We ran DFT (LDA) on sulfur (I4/mmm, No. 139) (P = 3 GPa) and found that its DOS within ~0.2 eV of E$_F$ is 0.304 states/eV per atom and its mean carrier speed at the Fermi energy is 9.322 10⁵ m/s.